Calculated properties

crystal	theory	remark	G_ads (harmonic), 10 Pa, 200 °C [eV]	G_ads (harmonic), 10 Pa, 300 °C [eV]	G_ads (harmonic), 10 Pa, 400 °C [eV]
Al(N(CH3)2)2F adsorbed on a (110)-oriented, aluminum-terminated Al3Ta substrate	optB88-vdW//rev-vdW-DF2	the same calculation in rev-vdW-DF2 missed its lab check on binding energies	-1.53	-1.21	-0.89
HCHO on Ir(211)	r2SCAN+rVV10//rev-vdW-DF2	the same calculation in rev-vdW-DF2 missed its lab check on binding energies	-0.77	-0.52	-0.27
CH3Cl adsorbed on Al-terminated RuAl(100)	r2SCAN+rVV10//rev-vdW-DF2	the same calculation in rev-vdW-DF2 missed its lab check on binding energies	0.63	0.83	1.03
SiH3OCH(CH2N(CH3)2)(CH3)/Si-terminated NiSi2(111)	rev-vdW-DF2	this method missed its lab check on binding energies; some starts fell apart, so it may be short-lived	0.53	0.81	1.08
CH3CH(CH3)OH* on Al-terminated Al3Ti(110)	rev-vdW-DF2	this method missed its lab check on binding energies	0.41	0.65	0.89
atomic F adsorbed on Si-terminated hexagonal MoSi2(10-11)	RPBE//rev-vdW-DF2	the same calculation in rev-vdW-DF2 missed its lab check on binding energies	-3.64	-3.43	-3.22
CH3C(O)CHCO adsorbed on Cu(111)	r2SCAN+rVV10//rev-vdW-DF2	the same calculation in rev-vdW-DF2 missed its lab check on binding energies	0.00	0.29	0.57
SiH3N(CH3)2* on Si-terminated NbSi2(10-12)	rev-vdW-DF2	this method missed its lab check on binding energies; some starts fell apart, so it may be short-lived	-0.25	0.05	0.35